trigonal AlGaInAs3 [No. 156], (11-20) slab, film thickness 4.2 Å by DFT (PBE) -> ionization energy 5.33 eV
trigonal SnSi2Ge3 [No. 156] by DFT (PBEsol) -> elastic constant C44 39.85 GPa